{"compound": "*CH2 → *CH + *H over Ru(10-11)", "method": "optB88-vdW//rev-vdW-DF2", "remark": "not checked against measurements", "reaction energy (each species adsorbed separately) [eV]": -0.86}
{"compound": "the reaction Mo((CH3)3CN)* → Mo* + (CH3)3CN* on Mo(110)", "method": "rev-vdW-DF2", "remark": "this method puts whole depositions too far uphill; a bond is so stretched that an adsorbate may be little more than its pieces; a ligand is bound by another atom than usual", "reaction energy (each species adsorbed separately) [eV]": -0.11}